Relaxed structures from a DFT study of the W vacancy on Si-terminated C11b WSi2(112)

They can include metastable forms and reference structures, such as a clean host or a free molecule. Learned potentials proposed many of the starting structures, and made any amorphous part.

A slab (Si90W35), relaxed in r2SCAN with the first 54 atoms held:
125
Lattice="-4.5145 13.6248 0 -13.5435 0 0 0 0 24" pbc="T T F"
Si -10.197 2.271 6.5
Si -5.683 2.271 6.5
Si -1.168 2.271 6.5
Si -14.712 6.812 6.5
Si -10.197 6.812 6.5
Si -5.683 6.812 6.5
Si -14.712 11.354 6.5
Si -10.197 11.354 6.5
Si -5.683 11.354 6.5
Si -11.342 0 7.166
Si -6.827 0 7.166
Si -2.313 0 7.166
Si -11.342 4.542 7.166
Si -6.827 4.542 7.166
Si -2.313 4.542 7.166
Si -15.856 9.083 7.166
Si -11.342 9.083 7.166
Si -6.827 9.083 7.166
W -12.456 2.271 7.814
W -7.941 2.271 7.814
W -3.427 2.271 7.814
W -12.456 6.812 7.814
W -7.941 6.812 7.814
W -3.427 6.812 7.814
W -16.97 11.354 7.814
W -12.456 11.354 7.814
W -7.941 11.354 7.814
Si -9.055 0 8.463
Si -4.54 0 8.463
Si -0.026 0 8.463
Si -13.569 4.542 8.463
Si -9.055 4.542 8.463
Si -4.54 4.542 8.463
Si -13.569 9.083 8.463
Si -9.055 9.083 8.463
Si -4.54 9.083 8.463
Si -10.2 2.271 9.129
Si -5.685 2.271 9.129
Si -1.17 2.271 9.129
Si -14.714 6.812 9.129
Si -10.2 6.812 9.129
Si -5.685 6.812 9.129
Si -14.714 11.354 9.129
Si -10.2 11.354 9.129
Si -5.685 11.354 9.129
W -11.313 0 9.777
W -6.799 0 9.777
W -2.284 0 9.777
W -11.313 4.542 9.777
W -6.799 4.542 9.777
W -2.284 4.542 9.777
W -15.828 9.083 9.777
W -11.313 9.083 9.777
W -6.799 9.083 9.777
Si -12.448 2.271 10.425
Si -7.95 2.269 10.411
Si -3.432 2.278 10.363
Si -12.446 6.816 10.412
Si -7.935 6.812 10.427
Si -3.422 6.818 10.415
Si -16.95 11.341 10.434
Si -7.929 11.344 10.419
Si -12.448 11.36 10.426
Si -4.551 13.623 10.997
Si -13.582 4.545 11.113
Si -9.073 4.529 11.091
Si -4.553 4.565 11.091
Si -13.566 9.106 11.099
Si -9.069 9.07 11.101
Si -4.547 9.063 11.098
Si -13.572 13.623 11.101
Si -9.061 13.615 11.109
W -1.186 2.291 11.694
W -14.69 6.835 11.704
W -5.682 6.809 11.741
W -14.712 11.359 11.734
W -10.226 2.265 11.752
W -5.672 2.266 11.768
W -10.202 6.795 11.752
W -5.674 11.333 11.754
W -10.182 11.35 11.758
Si -2.286 4.642 12.289
Si -15.836 9.074 12.329
Si -6.815 0.002 12.375
Si -11.325 4.512 12.39
Si -6.81 4.551 12.352
Si -11.333 9.087 12.356
Si -6.816 9.07 12.36
Si -6.82 13.518 12.354
Si -15.791 13.62 12.44
Si -3.468 2.351 12.939
Si -7.918 11.331 13.142
Si -7.938 2.265 13.162
Si -12.474 6.833 13.184
Si -7.905 6.782 13.21
Si -3.375 6.78 13.184
Si -12.431 11.331 13.214
Si -12.555 2.463 13.339
Si -16.789 11.171 13.406
Si -4.467 13.229 13.46
W -9.043 0.012 13.646
W -9.092 4.539 13.623
W -4.548 4.526 13.638
W -4.582 9.02 13.653
W -13.614 9.104 13.655
W -9.088 9.09 13.655
W -9.01 13.607 13.693
W -1.48 1.472 14.136
Si -14.6 6.581 14.31
Si -5.62 6.717 14.346
Si -10.114 2.201 14.372
Si -5.691 2.213 14.404
Si -10.197 6.72 14.351
Si -5.611 11.17 14.367
Si -10.133 11.318 14.35
Si -14.631 11.426 14.415
Si -1.897 4.156 14.525
Si -6.9 4.325 14.814
Si -15.891 8.697 14.774
Si -6.919 8.69 14.837
Si -11.413 8.816 14.812
Si -11.404 13.322 14.833
Si -11.464 4.294 14.856
Si -7.038 13.009 15.21
Si -3.469 2.572 15.405

A slab (Si90W35), relaxed in r2SCAN with the first 54 atoms held:
125
Lattice="-4.5145 13.6248 0 -13.5435 0 0 0 0 24" pbc="T T F"
Si -10.197 2.271 6.5
Si -5.683 2.271 6.5
Si -1.168 2.271 6.5
Si -14.712 6.812 6.5
Si -10.197 6.812 6.5
Si -5.683 6.812 6.5
Si -14.712 11.354 6.5
Si -10.197 11.354 6.5
Si -5.683 11.354 6.5
Si -11.342 0 7.166
Si -6.827 0 7.166
Si -2.313 0 7.166
Si -11.342 4.542 7.166
Si -6.827 4.542 7.166
Si -2.313 4.542 7.166
Si -15.856 9.083 7.166
Si -11.342 9.083 7.166
Si -6.827 9.083 7.166
W -12.456 2.271 7.814
W -7.941 2.271 7.814
W -3.427 2.271 7.814
W -12.456 6.812 7.814
W -7.941 6.812 7.814
W -3.427 6.812 7.814
W -16.97 11.354 7.814
W -12.456 11.354 7.814
W -7.941 11.354 7.814
Si -9.055 0 8.463
Si -4.54 0 8.463
Si -0.026 0 8.463
Si -13.569 4.542 8.463
Si -9.055 4.542 8.463
Si -4.54 4.542 8.463
Si -13.569 9.083 8.463
Si -9.055 9.083 8.463
Si -4.54 9.083 8.463
Si -10.2 2.271 9.129
Si -5.685 2.271 9.129
Si -1.17 2.271 9.129
Si -14.714 6.812 9.129
Si -10.2 6.812 9.129
Si -5.685 6.812 9.129
Si -14.714 11.354 9.129
Si -10.2 11.354 9.129
Si -5.685 11.354 9.129
W -11.313 0 9.777
W -6.799 0 9.777
W -2.284 0 9.777
W -11.313 4.542 9.777
W -6.799 4.542 9.777
W -2.284 4.542 9.777
W -15.828 9.083 9.777
W -11.313 9.083 9.777
W -6.799 9.083 9.777
Si -12.447 2.262 10.419
Si -7.937 2.276 10.426
Si -3.423 2.262 10.416
Si -12.446 6.826 10.376
Si -7.937 6.819 10.425
Si -3.436 6.8 10.402
Si -7.936 11.348 10.432
Si -16.957 11.35 10.425
Si -12.434 11.372 10.436
Si -13.578 9.104 10.987
Si -9.066 0.018 11.099
Si -13.592 4.524 11.098
Si -4.545 4.537 11.099
Si -9.057 4.559 11.106
Si -9.053 9.085 11.105
Si -4.547 9.081 11.11
Si -9.064 13.617 11.105
Si -4.541 13.617 11.108
W -1.15 2.25 11.718
W -5.681 2.273 11.736
W -14.716 6.788 11.705
W -10.24 6.823 11.742
W -5.666 6.817 11.748
W -10.2 11.362 11.737
W -10.197 2.285 11.76
W -14.712 11.355 11.782
W -5.667 11.351 11.751
Si -6.812 0.027 12.334
Si -2.27 4.432 12.334
Si -11.288 4.539 12.283
Si -6.831 4.547 12.348
Si -6.818 13.587 12.346
Si -11.335 0.024 12.36
Si -15.841 9.119 12.399
Si -11.268 9.103 12.429
Si -6.824 9.071 12.362
Si -12.542 6.509 12.988
Si -16.975 11.374 13.127
Si -7.892 2.312 13.236
Si -3.434 2.281 13.151
Si -12.482 2.356 13.228
Si -3.498 6.778 13.167
Si -7.902 6.83 13.258
Si -7.906 11.381 13.26
Si -12.28 11.538 13.382
Si -13.473 9.477 13.459
W -9.101 0.038 13.646
W -4.586 4.529 13.627
W -9.048 9.07 13.641
W -4.585 0.006 13.659
W -0.06 0.002 13.671
W -9.145 4.583 13.657
W -4.531 9.1 13.678
W -14.782 7.459 14.207
Si -5.649 2.32 14.349
Si -1.169 2.659 14.31
Si -10.14 2.337 14.359
Si -10.233 6.916 14.405
Si -5.658 6.864 14.375
Si -10.125 11.29 14.42
Si -5.617 11.406 14.357
Si -14.639 11.495 14.394
Si -11.739 4.4 14.588
Si -2.298 5.091 14.647
Si -2.385 0.547 14.734
Si -6.882 0.217 14.815
Si -11.433 0.342 14.809
Si -6.915 4.752 14.801
Si -6.894 9.369 14.812
Si -15.973 9.472 15.114
Si -12.567 6.546 15.336

A slab (Si140W56), relaxed in r2SCAN with the first 84 atoms held:
196
Lattice="18.058 4.5416 0 -9.029 13.6248 0 0 0 24" pbc="T T F"
Si -1.168 2.271 6.5
Si 3.346 2.271 6.5
Si 7.861 2.271 6.5
Si -1.168 6.812 6.5
Si 3.346 6.812 6.5
Si 7.861 6.812 6.5
Si 12.375 6.812 6.5
Si -5.683 11.354 6.5
Si -1.168 11.354 6.5
Si 3.346 11.354 6.5
Si 7.861 11.354 6.5
Si 12.375 11.354 6.5
Si 3.346 15.896 6.5
Si 7.861 15.896 6.5
Si -2.313 4.542 7.166
Si 2.202 4.542 7.166
Si 6.716 4.542 7.166
Si 11.231 4.542 7.166
Si 15.745 4.542 7.166
Si -2.313 9.083 7.166
Si 2.202 9.083 7.166
Si 6.716 9.083 7.166
Si 11.231 9.083 7.166
Si -6.827 13.625 7.166
Si -2.313 13.625 7.166
Si 2.202 13.625 7.166
Si 6.716 13.625 7.166
Si 11.231 13.625 7.166
W 1.088 2.271 7.814
W 5.602 2.271 7.814
W -3.427 6.812 7.814
W 1.088 6.812 7.814
W 5.602 6.812 7.814
W 10.117 6.812 7.814
W 14.631 6.812 7.814
W -3.427 11.354 7.814
W 1.088 11.354 7.814
W 5.602 11.354 7.814
W 10.117 11.354 7.814
W 1.088 15.896 7.814
W 5.602 15.896 7.814
W 10.117 15.896 7.814
Si -0.026 4.542 8.463
Si 4.489 4.542 8.463
Si 9.003 4.542 8.463
Si 13.518 4.542 8.463
Si 18.032 4.542 8.463
Si -4.54 9.083 8.463
Si -0.026 9.083 8.463
Si 4.489 9.083 8.463
Si 9.003 9.083 8.463
Si 13.518 9.083 8.463
Si -4.541 13.625 8.463
Si -0.026 13.625 8.463
Si 4.489 13.625 8.463
Si 9.003 13.625 8.463
Si -1.171 2.271 9.129
Si 3.344 2.271 9.129
Si 7.859 2.271 9.129
Si -1.171 6.812 9.129
Si 3.344 6.812 9.129
Si 7.859 6.812 9.129
Si 12.373 6.812 9.129
Si -5.685 11.354 9.129
Si -1.171 11.354 9.129
Si 3.344 11.354 9.129
Si 7.859 11.354 9.129
Si 12.373 11.354 9.129
Si 3.344 15.896 9.129
Si 7.859 15.896 9.129
W -2.284 4.542 9.777
W 2.23 4.542 9.777
W 6.745 4.542 9.777
W 11.259 4.542 9.777
W 15.774 4.542 9.777
W -2.284 9.083 9.777
W 2.23 9.083 9.777
W 6.745 9.083 9.777
W 11.259 9.083 9.777
W -6.799 13.625 9.777
W -2.284 13.625 9.777
W 2.23 13.625 9.777
W 6.745 13.625 9.777
W 11.259 13.625 9.777
Si 1.098 2.274 10.43
Si 5.613 2.274 10.43
Si -3.417 6.816 10.43
Si 1.098 6.816 10.43
Si 5.612 6.816 10.43
Si 10.127 6.816 10.43
Si 14.642 6.816 10.43
Si -3.417 11.357 10.43
Si 1.098 11.357 10.43
Si 5.613 11.357 10.43
Si 10.127 11.357 10.43
Si 1.098 15.899 10.43
Si 5.612 15.899 10.43
Si 10.127 15.899 10.43
Si -0.036 4.541 11.099
Si 4.478 4.541 11.099
Si 8.993 4.541 11.099
Si 13.507 4.541 11.099
Si 18.022 4.541 11.099
Si -4.551 9.082 11.099
Si -0.037 9.082 11.099
Si 4.478 9.082 11.099
Si 8.993 9.082 11.099
Si 13.507 9.082 11.099
Si -4.551 13.624 11.099
Si -0.037 13.624 11.099
Si 4.478 13.624 11.099
Si 8.993 13.624 11.099
W -1.161 2.27 11.745
W 3.354 2.27 11.745
W 7.869 2.27 11.745
W -1.161 6.811 11.745
W 3.354 6.811 11.745
W 7.869 6.811 11.745
W 12.383 6.811 11.745
W -5.675 11.353 11.745
W -1.161 11.353 11.745
W 3.354 11.353 11.745
W 7.869 11.353 11.745
W 12.383 11.353 11.745
W 3.354 15.895 11.745
W 7.869 15.895 11.745
Si -2.307 4.55 12.345
Si 2.208 4.55 12.345
Si 6.722 4.55 12.345
Si 11.237 4.55 12.345
Si 15.751 4.55 12.345
Si -2.307 9.091 12.345
Si 2.208 9.091 12.345
Si 6.722 9.091 12.345
Si 11.237 9.091 12.345
Si -6.822 13.633 12.345
Si -2.307 13.633 12.345
Si 2.208 13.633 12.345
Si 6.722 13.633 12.345
Si 11.236 13.633 12.345
Si 1.128 2.253 13.22
Si 5.643 2.253 13.22
Si -3.386 6.795 13.22
Si 1.128 6.795 13.22
Si 5.643 6.795 13.22
Si 10.157 6.795 13.22
Si 14.672 6.795 13.22
Si -3.386 11.336 13.22
Si 1.128 11.336 13.22
Si 5.643 11.336 13.22
Si 10.157 11.336 13.22
Si 1.128 15.878 13.22
Si 5.643 15.878 13.22
Si 10.157 15.878 13.22
W -0.07 4.544 13.654
W 4.445 4.544 13.654
W 8.96 4.544 13.654
W 13.474 4.544 13.654
W 17.988 4.544 13.654
W -4.584 9.086 13.654
W -0.069 9.086 13.654
W 4.445 9.086 13.654
W 8.96 9.086 13.654
W 13.474 9.086 13.654
W -4.584 13.627 13.654
W -0.07 13.627 13.654
W 4.445 13.627 13.654
W 8.96 13.627 13.654
Si -1.121 2.221 14.34
Si 3.393 2.221 14.34
Si 7.908 2.221 14.34
Si -1.121 6.763 14.34
Si 3.393 6.763 14.34
Si 7.908 6.763 14.34
Si 12.422 6.763 14.34
Si -5.636 11.304 14.34
Si -1.121 11.304 14.34
Si 3.393 11.304 14.34
Si 7.908 11.304 14.34
Si 12.422 11.304 14.34
Si 3.393 15.846 14.34
Si 7.908 15.846 14.34
Si -2.397 4.234 14.806
Si 2.118 4.234 14.806
Si 6.632 4.234 14.806
Si 11.147 4.234 14.806
Si 15.661 4.234 14.806
Si -2.397 8.776 14.806
Si 2.118 8.776 14.806
Si 6.632 8.776 14.806
Si 11.147 8.776 14.806
Si -6.911 13.318 14.806
Si -2.397 13.318 14.806
Si 2.118 13.318 14.806
Si 6.632 13.318 14.806
Si 11.147 13.318 14.806

A slab (Si140W55), relaxed in r2SCAN with the first 84 atoms held:
195
Lattice="18.058 4.5416 0 -9.029 13.6248 0 0 0 24" pbc="T T F"
Si -1.168 2.271 6.5
Si 3.346 2.271 6.5
Si 7.861 2.271 6.5
Si -1.168 6.812 6.5
Si 3.346 6.812 6.5
Si 7.861 6.812 6.5
Si 12.375 6.812 6.5
Si -5.683 11.354 6.5
Si -1.168 11.354 6.5
Si 3.346 11.354 6.5
Si 7.861 11.354 6.5
Si 12.375 11.354 6.5
Si 3.346 15.896 6.5
Si 7.861 15.896 6.5
Si -2.313 4.542 7.166
Si 2.202 4.542 7.166
Si 6.716 4.542 7.166
Si 11.231 4.542 7.166
Si 15.745 4.542 7.166
Si -2.313 9.083 7.166
Si 2.202 9.083 7.166
Si 6.716 9.083 7.166
Si 11.231 9.083 7.166
Si -6.827 13.625 7.166
Si -2.313 13.625 7.166
Si 2.202 13.625 7.166
Si 6.716 13.625 7.166
Si 11.231 13.625 7.166
W 1.088 2.271 7.814
W 5.602 2.271 7.814
W -3.427 6.812 7.814
W 1.088 6.812 7.814
W 5.602 6.812 7.814
W 10.117 6.812 7.814
W 14.631 6.812 7.814
W -3.427 11.354 7.814
W 1.088 11.354 7.814
W 5.602 11.354 7.814
W 10.117 11.354 7.814
W 1.088 15.896 7.814
W 5.602 15.896 7.814
W 10.117 15.896 7.814
Si -0.026 4.542 8.463
Si 4.489 4.542 8.463
Si 9.003 4.542 8.463
Si 13.518 4.542 8.463
Si 18.032 4.542 8.463
Si -4.54 9.083 8.463
Si -0.026 9.083 8.463
Si 4.489 9.083 8.463
Si 9.003 9.083 8.463
Si 13.518 9.083 8.463
Si -4.541 13.625 8.463
Si -0.026 13.625 8.463
Si 4.489 13.625 8.463
Si 9.003 13.625 8.463
Si -1.171 2.271 9.129
Si 3.344 2.271 9.129
Si 7.859 2.271 9.129
Si -1.171 6.812 9.129
Si 3.344 6.812 9.129
Si 7.859 6.812 9.129
Si 12.373 6.812 9.129
Si -5.685 11.354 9.129
Si -1.171 11.354 9.129
Si 3.344 11.354 9.129
Si 7.859 11.354 9.129
Si 12.373 11.354 9.129
Si 3.344 15.896 9.129
Si 7.859 15.896 9.129
W -2.284 4.542 9.777
W 2.23 4.542 9.777
W 6.745 4.542 9.777
W 11.259 4.542 9.777
W 15.774 4.542 9.777
W -2.284 9.083 9.777
W 2.23 9.083 9.777
W 6.745 9.083 9.777
W 11.259 9.083 9.777
W -6.799 13.625 9.777
W -2.284 13.625 9.777
W 2.23 13.625 9.777
W 6.745 13.625 9.777
W 11.259 13.625 9.777
Si 1.098 2.278 10.43
Si 5.613 2.273 10.433
Si -3.414 6.819 10.431
Si 1.099 6.817 10.432
Si 5.611 6.809 10.433
Si 10.126 6.808 10.429
Si 14.637 6.82 10.434
Si -3.419 11.356 10.436
Si 1.093 11.358 10.425
Si 5.6 11.359 10.408
Si 10.12 11.361 10.387
Si 1.096 15.897 10.428
Si 5.606 15.895 10.417
Si 10.127 15.892 10.427
Si -0.036 4.545 11.099
Si 4.477 4.538 11.1
Si 8.994 4.533 11.099
Si 13.504 4.546 11.104
Si 18.026 4.551 11.1
Si -4.561 9.085 11.102
Si -0.04 9.084 11.1
Si 4.475 9.074 11.098
Si 8.993 9.06 11.088
Si 13.505 9.092 11.099
Si -4.551 13.618 11.099
Si -0.035 13.623 11.101
Si 4.506 13.625 11.114
Si 9.015 13.632 11.159
W -1.167 2.284 11.743
W 3.352 2.269 11.742
W 7.868 2.268 11.745
W -1.161 6.811 11.746
W 3.35 6.808 11.746
W 7.864 6.794 11.731
W 3.357 11.348 11.74
W -5.672 11.363 11.737
W -1.159 11.355 11.747
W 12.378 11.351 11.721
W 3.356 15.898 11.745
W 7.868 15.911 11.722
W 12.373 6.816 11.763
W 7.875 11.333 11.752
Si 2.205 4.548 12.344
Si 6.718 4.546 12.343
Si 11.236 4.549 12.349
Si -2.312 4.557 12.344
Si 15.75 4.573 12.329
Si -2.32 9.097 12.342
Si 2.205 9.094 12.34
Si 6.718 9.056 12.338
Si 11.231 9.104 12.33
Si -6.825 13.634 12.336
Si -2.31 13.629 12.346
Si 2.215 13.634 12.341
Si 6.821 13.626 12.355
Si 11.265 13.634 12.469
Si 10.12 11.38 12.997
Si 5.603 11.34 13.13
Si 5.639 15.876 13.148
Si 1.124 2.249 13.222
Si 5.638 2.247 13.224
Si -3.384 6.791 13.207
Si 1.122 6.792 13.217
Si 10.139 6.795 13.24
Si 14.667 6.81 13.236
Si -3.406 11.341 13.228
Si 1.134 11.34 13.229
Si 1.13 15.879 13.228
Si 10.103 15.87 13.193
Si 5.649 6.793 13.258
W 17.974 4.563 13.649
W -4.541 9.077 13.635
W 8.946 9.062 13.625
W -0.073 4.541 13.652
W 4.443 4.536 13.65
W 8.962 4.544 13.651
W 13.488 4.531 13.662
W -0.064 9.09 13.652
W 4.449 9.082 13.652
W 13.46 9.114 13.65
W -4.591 13.625 13.65
W -0.066 13.63 13.653
W 4.466 13.621 13.65
Si -1.128 2.234 14.343
Si 3.391 2.212 14.34
Si 7.903 2.224 14.341
Si -1.117 6.762 14.339
Si 3.398 6.756 14.342
Si 7.87 6.784 14.328
Si -1.12 11.303 14.332
Si 3.402 11.307 14.336
Si 12.392 11.426 14.344
Si 7.992 15.681 14.327
Si 3.404 15.843 14.345
Si 12.42 6.762 14.357
Si -5.703 11.189 14.37
Si 7.986 11.451 14.373
Si 15.703 4.204 14.741
Si 2.115 4.214 14.798
Si -2.416 4.257 14.804
Si 6.64 4.269 14.8
Si 11.151 4.254 14.808
Si -2.391 8.78 14.801
Si 2.122 8.772 14.793
Si 11.174 8.861 14.782
Si 6.669 9.032 14.785
Si -6.905 13.251 14.758
Si -2.4 13.322 14.804
Si 2.139 13.356 14.792
Si 6.698 13.56 14.77
Si 10.129 11.037 15.412

A slab (Si140W55), relaxed in r2SCAN with the first 84 atoms held:
195
Lattice="18.058 4.5416 0 -9.029 13.6248 0 0 0 24" pbc="T T F"
Si -1.168 2.271 6.5
Si 3.346 2.271 6.5
Si 7.861 2.271 6.5
Si -1.168 6.812 6.5
Si 3.346 6.812 6.5
Si 7.861 6.812 6.5
Si 12.375 6.812 6.5
Si -5.683 11.354 6.5
Si -1.168 11.354 6.5
Si 3.346 11.354 6.5
Si 7.861 11.354 6.5
Si 12.375 11.354 6.5
Si 3.346 15.896 6.5
Si 7.861 15.896 6.5
Si -2.313 4.542 7.166
Si 2.202 4.542 7.166
Si 6.716 4.542 7.166
Si 11.231 4.542 7.166
Si 15.745 4.542 7.166
Si -2.313 9.083 7.166
Si 2.202 9.083 7.166
Si 6.716 9.083 7.166
Si 11.231 9.083 7.166
Si -6.827 13.625 7.166
Si -2.313 13.625 7.166
Si 2.202 13.625 7.166
Si 6.716 13.625 7.166
Si 11.231 13.625 7.166
W 1.088 2.271 7.814
W 5.602 2.271 7.814
W -3.427 6.812 7.814
W 1.088 6.812 7.814
W 5.602 6.812 7.814
W 10.117 6.812 7.814
W 14.631 6.812 7.814
W -3.427 11.354 7.814
W 1.088 11.354 7.814
W 5.602 11.354 7.814
W 10.117 11.354 7.814
W 1.088 15.896 7.814
W 5.602 15.896 7.814
W 10.117 15.896 7.814
Si -0.026 4.542 8.463
Si 4.489 4.542 8.463
Si 9.003 4.542 8.463
Si 13.518 4.542 8.463
Si 18.032 4.542 8.463
Si -4.54 9.083 8.463
Si -0.026 9.083 8.463
Si 4.489 9.083 8.463
Si 9.003 9.083 8.463
Si 13.518 9.083 8.463
Si -4.541 13.625 8.463
Si -0.026 13.625 8.463
Si 4.489 13.625 8.463
Si 9.003 13.625 8.463
Si -1.171 2.271 9.129
Si 3.344 2.271 9.129
Si 7.859 2.271 9.129
Si -1.171 6.812 9.129
Si 3.344 6.812 9.129
Si 7.859 6.812 9.129
Si 12.373 6.812 9.129
Si -5.685 11.354 9.129
Si -1.171 11.354 9.129
Si 3.344 11.354 9.129
Si 7.859 11.354 9.129
Si 12.373 11.354 9.129
Si 3.344 15.896 9.129
Si 7.859 15.896 9.129
W -2.284 4.542 9.777
W 2.23 4.542 9.777
W 6.745 4.542 9.777
W 11.259 4.542 9.777
W 15.774 4.542 9.777
W -2.284 9.083 9.777
W 2.23 9.083 9.777
W 6.745 9.083 9.777
W 11.259 9.083 9.777
W -6.799 13.625 9.777
W -2.284 13.625 9.777
W 2.23 13.625 9.777
W 6.745 13.625 9.777
W 11.259 13.625 9.777
Si 1.096 2.277 10.424
Si 5.614 2.271 10.433
Si -3.421 6.819 10.431
Si 1.095 6.817 10.429
Si 5.612 6.812 10.431
Si 10.128 6.813 10.43
Si 14.638 6.824 10.429
Si -3.412 11.354 10.428
Si 1.096 11.358 10.425
Si 5.604 11.356 10.416
Si 10.125 11.361 10.427
Si 1.095 15.898 10.424
Si 5.604 15.895 10.408
Si 10.126 15.887 10.388
Si -0.037 4.548 11.097
Si 4.477 4.538 11.1
Si 8.994 4.537 11.098
Si 13.506 4.55 11.098
Si 18.024 4.563 11.091
Si -4.559 9.084 11.1
Si -0.041 9.084 11.1
Si 4.474 9.077 11.097
Si 8.995 9.069 11.098
Si 13.501 9.091 11.1
Si -4.551 13.62 11.1
Si -0.033 13.625 11.103
Si 4.505 13.621 11.114
Si 9.011 13.615 11.141
W -1.166 2.289 11.736
W 7.868 2.267 11.745
W -1.166 6.811 11.747
W 3.351 6.81 11.749
W 7.863 6.798 11.74
W 12.384 6.812 11.745
W 3.356 11.347 11.744
W 7.864 11.335 11.727
W 12.379 11.35 11.714
W -5.673 11.365 11.724
W -1.158 11.358 11.746
W 3.363 15.897 11.743
W 3.347 2.27 11.763
W 7.885 15.896 11.769
Si 2.207 4.547 12.348
Si 6.724 4.542 12.345
Si 11.235 4.549 12.345
Si -2.318 4.563 12.34
Si 15.752 4.582 12.335
Si -2.321 9.094 12.342
Si 2.206 9.091 12.344
Si 6.718 9.07 12.344
Si 11.219 9.111 12.349
Si -6.821 13.601 12.332
Si -2.307 13.633 12.346
Si 2.219 13.633 12.344
Si 6.814 13.62 12.345
Si 11.273 13.603 12.475
Si 10.129 15.873 13.001
Si 5.604 15.871 13.123
Si 5.643 2.246 13.231
Si 1.114 2.279 13.194
Si -3.413 6.796 13.242
Si 1.119 6.802 13.211
Si 5.641 6.791 13.219
Si 10.158 6.802 13.226
Si 14.653 6.817 13.22
Si 1.132 11.344 13.223
Si 5.614 11.329 13.155
Si 10.148 11.35 13.197
Si -3.379 11.351 13.208
Si 1.138 15.881 13.233
W 8.967 4.54 13.649
W 17.987 4.563 13.628
W -4.537 9.104 13.632
W 8.939 9.062 13.645
W -0.07 4.537 13.652
W 4.448 4.544 13.656
W 13.482 4.537 13.654
W -0.063 9.087 13.653
W 4.442 9.078 13.656
W 13.449 9.104 13.651
W -4.6 13.614 13.661
W -0.063 13.634 13.657
W 4.48 13.619 13.654
Si -1.129 2.226 14.338
Si 7.902 2.224 14.34
Si -1.13 6.762 14.337
Si 3.377 6.774 14.344
Si 7.899 6.762 14.331
Si 12.408 6.772 14.341
Si -5.673 11.269 14.34
Si -1.115 11.303 14.339
Si 3.399 11.309 14.34
Si 7.936 11.375 14.296
Si 12.346 11.48 14.336
Si 3.397 15.843 14.337
Si 3.378 2.293 14.353
Si 7.987 15.677 14.395
Si 15.686 4.183 14.741
Si -2.413 4.241 14.793
Si 6.648 4.261 14.812
Si 11.159 4.282 14.81
Si 2.127 4.443 14.826
Si -2.391 8.805 14.804
Si 2.123 8.842 14.81
Si 6.65 8.83 14.801
Si 11.156 8.837 14.799
Si -2.401 13.308 14.808
Si 2.147 13.363 14.798
Si 6.735 13.458 14.769
Si -6.888 13.778 14.79
Si 10.119 16.181 15.431
